Calculated properties

crystal, space group, case, method, remark, result
pristine surface of amorphous InGaZnO4, -, "C atom (bonded to 2 O and C) of intact adsorbed acetic acid, surface coverage 0.86 nm⁻²", r2SCAN+rVV10, "one small patch, and a learned potential made the glass; at best metastable, as a reacted form is lower", minimum C–O bond length 1.26 Å; C-O bond length (max) 1.28 Å; length of the C–C bond 1.50 Å; height h above the top non-H atom of the adsorbate-free slab 0.9 Å
C2H2 bound to the (001) face of β-Mo2N terminated by both molybdenum and nitrogen, -, -, rev-vdW-DF2, this method missed its lab check, adsorption energy ΔE_ads (exothermic negative) -2.76 eV; formation energy relative to CH4(g) and H2(g) 1.74 eV
fcc Rh, -, "(001)-oriented single crystal, current in the (001) plane at 90° to [110], completely diffuse boundary scattering at the surfaces", r2SCAN + a Boltzmann size-effect model, -, thin-film resistivity at 295 K and 5 nm thickness 8.14 micro-ohm cm; thin-film resistivity at 295 K and 10 nm thickness 6.33 micro-ohm cm; thin-film resistivity at 295 K and 20 nm thickness 5.37 micro-ohm cm
decomposition of adsorbed CH3C(C)CCH2 to adsorbed CH3CC and adsorbed CH2C on the Ru(0001) surface, -, -, r2SCAN+rVV10//rev-vdW-DF2, the same calculation in rev-vdW-DF2 missed its lab check, energy barrier for the surface reaction from the adsorbed initial state 0.91 eV
corundum (Al2O3), -, "nitrogen-vacancy pair (NO–VAl), charge -3, spin 1/2, about C1 symmetry, nucleus: Al with 1 N at 1.83 Å and 5 O at 1.86 to 1.99 Å, 1.83 Å from the atom with the most spin", DD-PBE0 on HSE06 geometries, the isotropic part lacks core polarization, isotropic component of the aluminum-27 hyperfine interaction -34.8 MHz; ²⁷Al anisotropic hyperfine constant b (A∥ = a + 2b) 1.66 MHz
silicon (100) surface in the 2×1 reconstruction with one fluorine atom at each end of every dimer, -, "etch step F2(g) → F (on a further Si) + F (on a further Si and its neighbour Si), with the surface's Si-Si parted (the first reaction of F2 near the C-Si dimer bond of (*Si)2(*SiF)CF; C in place of the reacting Si atom), supercell cross-section 1.18 nm²", r2SCAN+rVV10, -, change in the slab's outward dipole per simulation cell on going from the unreacted surface to the saddle point -0.02 e Å; Hirshfeld partial charge on the reacting silicon in the transition state 0.25 e; change Δp in the outward component of the cell's electric dipole moment from the starting surface to the final state with products adsorbed -0.04 e Å
polar orthorhombic (Pca21) ZrO2 with Ca on 3.12% of the cation sites and compensating vacancies on 1.56% of the O sites, -, "film orientation (001), biaxial strain -1%, alloy model: one Zr31CaO63 SQS, domain state: single, tensor axes: 1 = long axis, 3 = P direction from the fluorite reference", r2SCAN, not checked against measurements, elastic constant C44 83 GPa; elastic constant C55 82 GPa; elastic constant C66 119 GPa
ligand-exchange pathway from NbCl5 + AlI3 to NbCl4I + AlClI2 in the gas phase, -, -, collision-limit rate theory on CCSD(T)//ωB97X-D3(BJ), "not checked against measurements; no saddle was found, and the real rate may be far lower", decadic logarithm of an upper limit on the reaction rate constant in cm³ per molecule per second at 100 °C in the high-pressure limit -9.8; decadic logarithm of an upper limit on the reaction rate constant in cm³ per molecule per second at 200 °C in the high-pressure limit -9.7; decadic logarithm of an upper limit on the reaction rate constant in cm³ per molecule per second at 300 °C in the high-pressure limit -9.7; decadic logarithm of an upper limit on the reaction rate constant in cm³ per molecule per second at 400 °C in the high-pressure limit -9.6
clean Co(0001), -, "reaction Ru(tmm)(CO)3 → Ru(tmm)(CO)2* + CO* (Ru(tmm)(CO)3 = tricarbonyl(trimethylenemethane)ruthenium), simulation cell cross-section 0.84 nm²", r2SCAN+rVV10, -, "Bader atomic charge of the Co atom taking part in the reaction, at the transition state 0.07 e; Bader atomic charge of the Ru atom taking part in the reaction, at the transition state 0.55 e; Bader atomic charge of the C atom taking part in the reaction, at the transition state 0.63 e"
"HfO2(-111) (monoclinic, hydroxylated, 2.3 terminal OH nm⁻² + 2.3 bridging OH nm⁻²)", -, "C atom (bonded to 2 H, C and Si) of intact adsorbed (3-aminopropyl)triethoxysilane, surface coverage 0.76 nm⁻²", r2SCAN ΔSCF on r2SCAN+rVV10 geometries, "its lab check passed, but had no case like this; partly dissociated, with a bond stretched by over 18%; a bond of the surface opens", C 1s XPS binding energy referred to the vacuum level of the surface before adsorption and calibrated to a single measured peak 288.71 eV
gas-phase reaction SnF4(C2H4) → SnF4 + C2H4, -, -, a collision-limit estimate on PBE0-D3(BJ), not checked against measurements; a ligand is only loosely held; at the collision or kT/h limit, "maximum possible log10 k∞ at 300 °C, k∞ in s⁻¹ 13.1"
alpha-As2Te3, C2/m, "boron-on-tellurium substitution (BTe), Wyckoff letter i, multiplicity 4, bonded to 3 As, mean bond length 2.80 Å", DD-RSH-CAM, this charge state isn't settled, "distance between B and its nearest neighbor As in the +3 charge state 2.03 Å; B displacement from the ideal lattice site, charge state +3 2.64 Å; distance between B and its nearest neighbor As in the +1 charge state 2.03 Å; B displacement from the ideal lattice site, charge state +1 2.52 Å"